* NaLaZnWO$_6$ (C2/m): DFT-r2SCAN net magnetization 0.00 μB/atom
* lead copper osmium oxide Pb$_4$Cu$_3$OsO$_{12}$ (R3): DFT-r2SCAN net magnetization 0.01 μB/atom